r2SCAN+rVV10 predicts that amorphous 76HfO2–24MgO (mol%) (remark: a learned potential made the glass) has a mass per unit volume of 8.373 g cm⁻³, an E of 142 GPa, a mean cation coordination number of 6.00, a bond length (mean) of 2.086 Å and a formation energy E_f of -3.58 eV atom⁻¹. DFT (r2SCAN) predicts that amorphous As21Ge21Se49S9 (remark: a learned potential made the glass) has a static dielectric constant of 9.64. r2SCAN with HSE06's shift gives amorphous 57.8ZnO–15.6In2O3–26.6SnO2 (mol%) (remark: a learned potential made the glass) a refractive index (633 nm) of 2.131. r2SCAN+rVV10 gives a-Hf0.53Zr0.47O1.333N0.444 (remark: a learned potential made the glass) a mass per unit volume of 7.769 g cm⁻³, an E of 142 GPa, a mean cation coordination number of 6.18, a bond length (mean) of 2.133 Å and a formation energy E_f of -3.14 eV atom⁻¹. r2SCAN+rVV10 predicts that amorphous La42Ta31Hf27 oxide (remark: a learned potential made the glass) has a mass per unit volume of 7.633 g cm⁻³, an E of 96.9 GPa, a mean cation coordination number of 6.58, a bond length (mean) of 2.262 Å and a formation energy E_f of -3.56 eV atom⁻¹. DFT (r2SCAN) predicts that a-Ge31Sb15Te54 (remark: a learned potential made the glass) has a static dielectric constant of 32.5. r2SCAN+rVV10 predicts that amorphous 47HfO2–31SiO2–13ZrO2–9MgO (mol%) (remark: a learned potential made the glass) has a mass per unit volume of 6.330 g cm⁻³, an E of 120 GPa, a mean cation coordination number of 5.51, a bond length (mean) of 2.000 Å and a formation energy E_f of -3.41 eV atom⁻¹. hybrid DFT (HSE06) predicts that amorphous 40.4Al2O3–52.9SiO2–6.6La2O3 (mol%) (remark: a learned potential made the glass) has a computed band gap including tail states of 5.56 eV. DFT (r2SCAN) predicts that amorphous Ge30In18Te52 (remark: a learned potential made the glass) has a static dielectric constant of 25.2. DFT (r2SCAN) predicts that amorphous 56SnO2–38ZnO–6ZrO2 (mol%) (remark: a learned potential made the glass) has a static dielectric constant of 16.1. DFT (r2SCAN) gives amorphous 42.6Ta2O5–21.3Sc2O3–27.9HfO2–8.2SiO2 (mol%) (remark: a learned potential made the glass) a static dielectric constant of 19.3. r2SCAN with HSE06's shift gives a-Si0.88Mg0.12O1.391N0.326 (remark: a learned potential made the glass) a computed E_g (Tauc) of 5.93 eV and a refractive index (633 nm) of 1.605. r2SCAN with HSE06's shift gives amorphous 50Lu2O3–39La2O3–11Al2O3 (mol%) (remark: a learned potential made the glass) a computed E_g (Tauc) of 5.02 eV and a refractive index (633 nm) of 2.004. r2SCAN+D3 predicts that a-Ge26Si10S64 (remark: a learned potential made the glass) has an energy of formation of -0.378 eV atom⁻¹. DFT (r2SCAN) predicts that amorphous 77.9ZrO2–16.8SiO2–5.3Sc2O3 (mol%) (remark: a learned potential made the glass) has a static dielectric constant of 20.5. r2SCAN+rVV10 gives a-Al0.73La0.27O0.879N0.414 (remark: a learned potential made the glass) a mass per unit volume of 4.275 g cm⁻³, an E of 124 GPa, a mean cation coordination number of 4.83, a bond length (mean) of 2.096 Å and a formation energy E_f of -2.70 eV atom⁻¹. r2SCAN+rVV10 predicts that amorphous 63SnO2–21.7MgO–8.7In2O3–6.5WO3 (mol%) (remark: a learned potential made the glass) has a mass per unit volume of 6.179 g cm⁻³, an E of 118 GPa, a mean cation coordination number of 5.63, a bond length (mean) of 2.066 Å and a formation energy E_f of -1.97 eV atom⁻¹. r2SCAN with HSE06's shift gives amorphous Ti79Hf21 oxide (remark: a learned potential made the glass) a computed E_g (Tauc) of 4.09 eV and a refractive index (633 nm) of 2.366. r2SCAN with HSE06's shift gives a-Al0.43Mg0.23Si0.18B0.16O0.633N0.561 (remark: a learned potential made the glass) a computed E_g (Tauc) of 4.73 eV and a refractive index (633 nm) of 1.809. r2SCAN+rVV10 predicts that amorphous 81.7TiO2–13.6SiO2–4.7Ta2O5 (mol%) (remark: a learned potential made the glass) has a mass per unit volume of 4.155 g cm⁻³, an E of 110 GPa, a mean cation coordination number of 5.36, a bond length (mean) of 1.905 Å and a formation energy E_f of -3.21 eV atom⁻¹. r2SCAN+rVV10 gives amorphous 70.9SnO2–14.3Al2O3–9.1ZrO2–5.7ZnO (mol%) (remark: a learned potential made the glass) a mass per unit volume of 5.758 g cm⁻³, an E of 125 GPa, a mean cation coordination number of 5.59, a bond length (mean) of 2.020 Å and a formation energy E_f of -2.20 eV atom⁻¹. r2SCAN with HSE06's shift gives amorphous Ti61Bi18Ta11Al10 oxide (remark: a learned potential made the glass) a computed E_g (Tauc) of 3.97 eV and a refractive index (633 nm) of 2.299. r2SCAN with HSE06's shift predicts that amorphous Si49C40H11 at 2.428 g/cm³ (remark: a learned potential made the glass; this method failed a lab check: refractive index) has a refractive index (633 nm) of 2.874. r2SCAN+rVV10 gives amorphous Al36Si29Zn25Li10 oxide (remark: a learned potential made the glass) a mass per unit volume of 3.274 g cm⁻³, an E of 91.8 GPa, a mean cation coordination number of 4.19, a bond length (mean) of 1.814 Å and a formation energy E_f of -2.73 eV atom⁻¹. r2SCAN+rVV10 gives amorphous 66.7SiO2–22Al2O3–11.3Y2O3 (mol%) (remark: a learned potential made the glass) a mass per unit volume of 3.027 g cm⁻³, an E of 89.7 GPa, a mean cation coordination number of 4.54, a bond length (mean) of 1.850 Å and a formation energy E_f of -3.18 eV atom⁻¹. r2SCAN with HSE06's shift gives a-Hf0.62Mg0.17Zr0.15Si0.06O1.544N0.191 (remark: a learned potential made the glass) a computed E_g (Tauc) of 4.55 eV and a refractive index (633 nm) of 2.102. r2SCAN with HSE06's shift gives amorphous 81TiO2–19SiO2 (mol%) (remark: a learned potential made the glass) a computed E_g (Tauc) of 4.19 eV and a refractive index (633 nm) of 2.214. r2SCAN with HSE06's shift gives amorphous Si81Ca19 oxynitride with 73% N (remark: a learned potential made the glass) a computed E_g (Tauc) of 4.66 eV and a refractive index (633 nm) of 1.932. DFT (r2SCAN) gives amorphous 56Ta2O5–27.5Al2O3–16.5TeO2 (mol%) (remark: a learned potential made the glass) a static dielectric constant of 13.7. r2SCAN+rVV10 predicts that amorphous Zr86Hf14 oxynitride with 19% N (remark: a learned potential made the glass) has a mass per unit volume of 6.091 g cm⁻³, an E of 155 GPa, a mean cation coordination number of 6.27, a bond length (mean) of 2.142 Å and a formation energy E_f of -3.26 eV atom⁻¹. r2SCAN with HSE06's shift gives amorphous 88.7La2O3–11.3ZrO2 (mol%) (remark: a learned potential made the glass) a computed E_g (Tauc) of 4.92 eV and a refractive index (633 nm) of 2.077. r2SCAN with HSE06's shift predicts that a-Ge40As6Se54 (remark: a learned potential made the glass; this method failed a lab check: Tauc gap, between like materials) has a computed E_g (Tauc) of 1.13 eV.